Simulation summary

We ran RPBE//r2SCAN+rVV10 on the reaction Al(HCOO)* + F* + HCOOH(g) → Al(HCOO)2* + HF(g) at a top Al atom (originally bonded to 2 O and 2 F) on amorphous Al2O3 (7.2 F nm⁻²) (1.11 nm² supercell) (remark: not checked against measurements; a state may be metastable; one patch of a glass that a learned potential made; the surface is metastable, as it has a lower form) and found that its reaction energy of the ligand's uptake is 0.65 eV.
When the reaction AlI* + F* + SiI4(g) → AlI2* + SiFI3(g) at a top Al atom (originally bonded to 5 F) on amorphous AlF3 (1.39 nm² supercell) is calculated with rev-vdW-DF2//r2SCAN+rVV10 (remark: not checked against measurements; one site of one small amorphous model), the reaction energy of the ligand's uptake is 0.13 eV.
We ran RPBE//r2SCAN+rVV10 on the reaction Hf(CH3)3* + Cl* + CH4(g) → Hf(CH3)4* + HCl(g) at a top Hf atom (originally bonded to 4 O and 3 Cl) on chlorinated monoclinic HfO2(-111), with 9.2 Cl per nm² (1.31 nm² cell) (remark: not checked against measurements; includes the strain of a crowded layer; may include a rearrangement of the surface) and found that its reaction energy of the ligand's uptake is 2.35 eV.
When the reaction Zr(NMe2)* + F* + Ga(NMe2)3(g) → Zr(NMe2)2* + GaF(NMe2)2(g) at the added Zr atom (originally bonded to 6 F) on β-ZrF4(100) with one ZrF4 adunit (1.54 nm² supercell) is calculated with ωB97M-V//r2SCAN+rVV10 (remark: not checked against measurements; a state may be metastable), the reaction energy of the ligand's uptake is 0.34 eV.